First-principles data

* Ag2CoSiTe4 (space group I-4): PET-OMat-S (machine-learned potential) (remark: not the ground state) B0 45 GPa
* Ga₉Mn₃Y (space group C2/m): SevenNet-0 (machine-learned potential) B0 86 GPa
* Ga₂OTi₆ (space group Fm-3m): SG4 B0 147 GPa
* PtAgSn6 (space group R-3): r²SCAN B0 60 GPa
* Co₂Si₂Ti (space group I4/mmm): r²SCAN B0 196 GPa
* GaIn₂MgSn₂ (space group Ibam): PET-OMat-S (machine-learned potential) B0 38 GPa
* ordered Rb₂K₀.₅Na₀.₅As (space group P-6m2): PET-OMAD-S (machine-learned potential) B0 14 GPa
* Ge₂MoSi₂Ti (space group F222): HSE06 B0 164 GPa
* C₉SeSr₉Te₂ (space group P-62m): SevenNet-l3i5 (machine-learned potential) B0 47 GPa
* Cs₄O₄Rh (space group C2/m): MACE-MPA-0 (machine-learned potential) B0 18 GPa
* CoFe₃Ni₄ (space group P4/mmm): PET-OMat-S (machine-learned potential) B0 175 GPa
* AuBaGaPd (space group R3m), with the lattice vectors of BaPdCuGa: r²SCAN B0 75 GPa